disordered RuO2/Ru(0001) with 3.8 OH nm⁻², a stand-in for ruthenium's native oxide, 1.57 nm² periodic slab model by r2SCAN+rVV10 (remark: one patch of a glass that a learned potential made; the reference surface relaxed to a lower form) => work function φ 5.55 eV
Pt (platinum) (Fm-3m, No. 225), freestanding (110) thin film (t = 3.05 nm), 22 monolayers by RPBE on rescaled PBEsol geometries (remark: this method missed its lab check on elements' work functions) => electron work function 5.15 eV
layer of C adatoms on the (111) surface of Ni, periodic surface cell of 0.85 square nanometres by rev-vdW-DF2 (remark: the surface itself rearranges; lies above a mixture of thinner and denser layers in rev-vdW-DF2) => work function at a coverage of 7.1 per nm² 5.44 eV, q_Bader per adsorbate (average, 7.1 nm⁻²) -0.72 e
pseudomorphic Fe on TiN(111), with a full layer of O in the places of the next N, 2 monolayers by r2SCAN+rVV10 (remark: an idealized termination) => work function, φ 3.77 eV, minimum first-layer–substrate O distance 1.94 Å, Bader partial charge per atom in the first layer 0.34 e, size of the outermost atomic layer's Hirshfeld spin moment, per atom 3.11 μB, d-band centre of the outermost atomic layer, referenced to the Fermi energy -1.11 eV
layer of O adatoms on the (0001) surface of Ru, periodic surface cell of 1.02 square nanometres by rev-vdW-DF2 => work function at a coverage of 13.8 per nm² 6.62 eV, q_Bader per adsorbate (average, 13.8 nm⁻²) -0.74 e, work function at a coverage of 15.7 per nm² 6.58 eV, q_Bader per adsorbate (average, 15.7 nm⁻²) -0.73 e
Ir (Fm-3m), free-standing 0.89 nm thick (111) film, 4 atomic layers by RPBE on rescaled r2SCAN geometries (remark: this method missed its lab check on elements' work functions) => electron work function 5.38 eV
coherently strained V on Ni(111), coverage of 1 monolayer by r2SCAN+rVV10 => work function, φ 5.75 eV, minimum first-layer–substrate Ni distance 2.52 Å, Bader partial charge per atom in the first layer 0.29 e, size of the outermost atomic layer's Hirshfeld spin moment, per atom 0.08 μB, d-band centre of the outermost atomic layer, referenced to the Fermi energy 0.63 eV
atomic hydrogen adsorbed as a layer on Co/Si-terminated CoSi2(110), periodic surface cell of 1.21 square nanometres by rev-vdW-DF2 (remark: the surface itself rearranges; at best metastable in rev-vdW-DF2) => work function at a coverage of 23.9 per nm² 4.41 eV, q_Bader per adsorbate (average, 23.9 nm⁻²) -0.42 e
coherently strained Pt on Al(110), 3 ML by r2SCAN+rVV10 (remark: the first layer mixes with or tears the substrate; a form with a torn or sheared substrate is lower) => work function, φ 5.55 eV, minimum first-layer–substrate Al distance 2.46 Å, Bader partial charge per atom in the first layer -2.02 e, size of the outermost atomic layer's Hirshfeld spin moment, per atom 0.00 μB, d-band centre of the outermost atomic layer, referenced to the Fermi energy -2.21 eV
coherently strained Re on Mg(0001), 3 ML by r2SCAN+rVV10 => work function, φ 4.47 eV, minimum first-layer–substrate Mg distance 2.85 Å, size of the outermost atomic layer's Hirshfeld spin moment, per atom 0.00 μB, d-band centre of the outermost atomic layer, referenced to the Fermi energy -0.83 eV
pseudomorphic Ni/TiC(100) with a clean substrate surface, 2 ML by r2SCAN+rVV10 => work function, φ 4.68 eV, minimum first-layer–substrate C distance 1.89 Å, Bader partial charge per atom in the first layer -0.04 e, size of the outermost atomic layer's Hirshfeld spin moment, per atom 1.12 μB, d-band centre of the outermost atomic layer, referenced to the Fermi energy -1.91 eV
an adlayer of TiCp on Al-terminated γ-TiAl(110), 1.83 nm² cell by rev-vdW-DF2 (remark: the program warned about an electronic state) => work function at a coverage of 2.2 per nm² 3.94 eV, q_Bader per adsorbate (average, 2.2 nm⁻²) 0.40 e, work function at a coverage of 3.3 per nm² 3.81 eV, q_Bader per adsorbate (average, 3.3 nm⁻²) 0.32 e, work function at a coverage of 3.8 per nm² 3.78 eV, q_Bader per adsorbate (average, 3.8 nm⁻²) 0.31 e
adlayer of atomic N on N-terminated ε-TaN(10-11), periodic surface cell of 1.12 square nanometres by rev-vdW-DF2 => work function at a coverage of 0.9 per nm² 4.48 eV, q_Bader per adsorbate (average, 0.9 nm⁻²) -1.40 e, work function at a coverage of 3.6 per nm² 5.07 eV, q_Bader per adsorbate (average, 3.6 nm⁻²) -1.39 e, work function at a coverage of 4.5 per nm² 5.13 eV, q_Bader per adsorbate (average, 4.5 nm⁻²) -1.39 e
one Co atom on free-standing pristine monolayer 1H-TaS2, where it lands, in a periodic sheet of 48 atoms by rev-vdW-DF2 => E_vac − EF on the atom's side 5.89 eV
copper (110) surface, bare before adsorption, with 16.7 × 10¹⁴ S atoms/cm² adsorbed, in-plane supercell area: 0.72 nm2 by RPBE//r2SCAN+rVV10 (remark: a rebuilt layer, which a real surface needn't reach; r2SCAN+rVV10 missed its lab check on level shifts) => E_vac − EF 5.08 eV, work function change relative to the unmodified surface 0.78 eV
NH3 on Mo(111), periodic surface cell of 1.2 square nanometres by rev-vdW-DF2 => work function at a coverage of 7.5 per nm² 2.29 eV, q_Bader per adsorbate (average, 7.5 nm⁻²) -0.12 e, work function at a coverage of 9.2 per nm² 2.35 eV, q_Bader per adsorbate (average, 9.2 nm⁻²) -0.12 e
an adlayer of PF3 on Co(0001), 0.85 nm² cell by rev-vdW-DF2 => work function at a coverage of 4.7 per nm² 5.71 eV, q_Bader per adsorbate (average, 4.7 nm⁻²) -0.08 e, work function at a coverage of 5.9 per nm² 5.73 eV, q_Bader per adsorbate (average, 5.9 nm⁻²) -0.11 e
Al3Sc (scandium trialuminide) (Pm-3m, No. 221), suspended 0.46 nm diameter [111]-oriented nanowire, 7 atoms per unit cell, composition Al5Sc2 by RPBE on rescaled r2SCAN geometries (remark: this method missed its lab check on elements' work functions; partly reconstructed from the ideal cut) => electron work function 3.49 eV
coherently strained Rh on Cu(100), 3 ML by r2SCAN+rVV10 => work function, φ 5.15 eV, minimum first-layer–substrate Cu distance 2.64 Å, Bader partial charge per atom in the first layer -0.09 e, size of the outermost atomic layer's Hirshfeld spin moment, per atom 0.00 μB, d-band centre of the outermost atomic layer, referenced to the Fermi energy -2.04 eV
NiAl (Pm-3m), free-standing 4.05 nm thick (110) film, 20 atomic layers by PBEsol on rescaled r2SCAN geometries (remark: this method missed its lab check on elements' work functions) => electron work function 4.84 eV
aluminum (111) surface, bare before adsorption, with 10.9 × 10¹⁴ Cl atoms/cm² adsorbed, in-plane supercell area: 0.83 nm2 by rev-vdW-DF2//r2SCAN+rVV10 (remark: a rebuilt layer, which a real surface needn't reach; r2SCAN+rVV10 missed its lab check on level shifts) => E_vac − EF 5.79 eV, work function change relative to the unmodified surface 1.55 eV
MoSi2 (molybdenum disilicide) (I4/mmm, No. 139), freestanding (110) thin film (t = 0.68 nm), slab of 3 atomic layers, ordered N adlayer (5.6 atoms/nm²) on the top surface by PBEsol on rescaled r2SCAN geometries (remark: this method missed its lab check on elements' work functions) => average work function of the top and bottom surfaces 4.69 eV
coherently strained Mg on Ta(100), coverage of 1 monolayer by r2SCAN+rVV10 => work function, φ 3.37 eV, minimum first-layer–substrate Ta distance 3.00 Å, Bader partial charge per atom in the first layer 1.20 e, size of the outermost atomic layer's Hirshfeld spin moment, per atom 0.00 μB
NH/ZrSi2(021) adlayer (Si-terminated substrate, axes c < a < b), periodic surface cell of 0.92 square nanometres by rev-vdW-DF2 => work function at a coverage of 1.1 per nm² 4.65 eV, q_Bader per adsorbate (average, 1.1 nm⁻²) -1.33 e, work function at a coverage of 4.4 per nm² 3.94 eV, q_Bader per adsorbate (average, 4.4 nm⁻²) -1.39 e, work function at a coverage of 6.6 per nm² 3.84 eV, q_Bader per adsorbate (average, 6.6 nm⁻²) -1.39 e